First-principles data

GGA-PBEsol predicts that a neutral Mg-on-Pt antisite (site 2 of 3) in Mg2Pt5Au (space group Pbam) (supercell of 32 atoms) has a density of states within about 0.4 eV of the Fermi level of 0.666 states/eV per atom.
optB88-vdW+U gives AlB2-type vanadium diboride (space group P6/mmm) a density of states within about 0.4 eV of the Fermi level of 0.396 states/eV per atom.
GGA-PBEsol gives neutral B in an interstitial position in La3Fe2Cu2Si4 (space group Immm) (supercell of 33 atoms) a density of states within about 0.4 eV of the Fermi level of 0.659 states/eV per atom.
optB88-vdW gives Ta substituting for Ti in Hf3Ti2C5 (space group C2/m) (1 in 6) a density of states within about 0.4 eV of the Fermi level of 0.162 states/eV per atom.
GGA-PBEsol gives a substitutional vanadium impurity at the W site (site 3 of 4) in Cr3W4CN6 (space group P3m1) (dopant: V, 25%) a density of states within about 0.4 eV of the Fermi level of 0.578 states/eV per atom.
DFT-LDA gives Y6RhIn2 (space group P-62m) a density of states within about 0.4 eV of the Fermi level of 1.370 states/eV per atom.
optB88-vdW gives MgPt2Zn2Ga2 (space group R-3m) a density of states within about 0.4 eV of the Fermi level of 0.263 states/eV per atom.
WC gives a substitutional Al impurity at the Pt site (site 1 of 2) in RuRh7Pt4 (space group P-3m1) (dopant: Al, 25%) a density of states within about 0.4 eV of the Fermi level of 1.233 states/eV per atom.
GGA-PBEsol gives a substitutional Si impurity at the Ga site (12-fold site) in ScPt2Ga7 (space group Fmmm) (1 out of 21) a density of states within about 0.4 eV of the Fermi level of 0.280 states/eV per atom.
GGA-PBEsol gives a substitutional Ta impurity at the Nb site in double perovskite Ba2EuNbO6 (space group I4/m) (1 out of 4) a density of states within about 0.4 eV of the Fermi level of 0.662 states/eV per atom, a spin polarisation near the Fermi level of 100 %, a net spin moment of the cell of 24 μB and a largest spin moment on one atom of 6.005 μB.
DFT-LDA gives Ga substituting for Ge in Ba4GeP (space group Fddd) (1 in 4) a density of states within about 0.4 eV of the Fermi level of 0.949 states/eV per atom.
r²SCAN predicts that Mg5Sb (space group Cmmm) has a density of states within about 0.4 eV of the Fermi level of 0.370 states/eV per atom.
r²SCAN gives a substitutional Ga impurity at the Si site in Pt5PbSi (space group P4/mmm) (1 out of 4) a density of states within about 0.4 eV of the Fermi level of 0.279 states/eV per atom.
OFR2 predicts that a neutral La interstitial in La4Cu3S4O4 (space group Fmm2) (supercell of 30 atoms) has a density of states within about 0.4 eV of the Fermi level of 0.125 states/eV per atom.
r2SCAN+SOC gives La2AsBi (space group R-3m) (remark: doubtful: the average over energy may be far from the value at the Fermi level itself, and can even change the other way) a density of states within about 0.4 eV of the Fermi level of 0.189 states/eV per atom.
HSE predicts that a substitutional Mn impurity at the Co site in Sc3Co2Ga (space group P4/mmm) (1 out of 8) has a density of states within about 0.4 eV of the Fermi level of 0.351 states/eV per atom, a spin polarisation near the Fermi level of 23.47 % and a largest spin moment on one atom of 4.241 μB.
BEEF-vdW predicts that a substitutional P impurity at the B site in AlB2-type chromium diboride (dopant: P, 12.5%) has a density of states within about 0.4 eV of the Fermi level of 0.561 states/eV per atom, a spin polarisation near the Fermi level of 38.48 %, a net spin moment of the cell of 8.161 μB and a largest spin moment on one atom of 2.043 μB.
r²SCAN gives La3Pt2 (space group R-3) a density of states within about 0.4 eV of the Fermi level of 0.912 states/eV per atom.
GGA-PBEsol gives a substitutional Hg impurity at the Ga site (next to 1 Se and 3 Te) in Ga2SeTe2 (space group Cm) (1 out of 12) a density of states within about 0.4 eV of the Fermi level of 0.128 states/eV per atom.
GGA-PBEsol gives phi-AgIn2 (space group I4/mcm) a density of states within about 0.4 eV of the Fermi level of 0.379 states/eV per atom.
BEEF-vdW predicts that TiMnFeAl (space group F-43m) (remark: doubtful) has a density of states within about 0.4 eV of the Fermi level of 0.969 states/eV per atom, a spin polarisation near the Fermi level of -64.44 % and a largest spin moment on one atom of 1.918 μB.
r²SCAN predicts that BaPtBiO6 (space group P312) has a density of states within about 0.4 eV of the Fermi level of 0.620 states/eV per atom.
rev-vdW-DF2 gives a neutral Au monovacancy (site 1 of 3) in Sr2Au4Ge3As (space group P-4m2) (supercell of 30 atoms) a density of states within about 0.4 eV of the Fermi level of 0.394 states/eV per atom.
mBEEF predicts that a substitutional Bi impurity at the vanadium site in CV2 (space group P-3m1) (dopant: Bi, 5.56%) has a density of states within about 0.4 eV of the Fermi level of 0.522 states/eV per atom.
MS-PBEl predicts that a substitutional Ti impurity at the Pt site in Pt3Al (space group Pm-3m) (dopant: Ti, 8.33%) has a density of states within about 0.4 eV of the Fermi level of 0.363 states/eV per atom.
HSE gives a neutral Y-on-Rh antisite (9-fold site) in Y3Rh4In7 (space group P-1) (28-atom cell) a density of states within about 0.4 eV of the Fermi level of 0.403 states/eV per atom.
r2SCAN+SOC gives a neutral N monovacancy (next to 6 Ta) in Ta2WN3 (space group P-6m2) (supercell of 24 atoms) a density of states within about 0.4 eV of the Fermi level of 0.338 states/eV per atom.
DFT-LDA predicts that a neutral Se-on-S antisite (site 2 of 6) in Mo3VS6Se2 (space group Pm) (supercell of 24 atoms) has a density of states within about 0.4 eV of the Fermi level of 0.332 states/eV per atom.
DFT-LDA predicts that ordered MoAs0.5P0.5 (space group P-6m2) has a density of states within about 0.4 eV of the Fermi level of 0.455 states/eV per atom.
WC predicts that a neutral Pd-on-In antisite in SrPd4In (space group F-43m) (supercell of 24 atoms) has a density of states within about 0.4 eV of the Fermi level of 0.576 states/eV per atom.
GGA-PBEsol gives Au6InSb (space group Pmm2) a density of states within about 0.4 eV of the Fermi level of 0.283 states/eV per atom.
optB88-vdW gives a substitutional Cs impurity at the Ba site (14-fold site) in Ba5Bi3 (space group P63/mcm) (1 out of 20) a density of states within about 0.4 eV of the Fermi level of 0.437 states/eV per atom.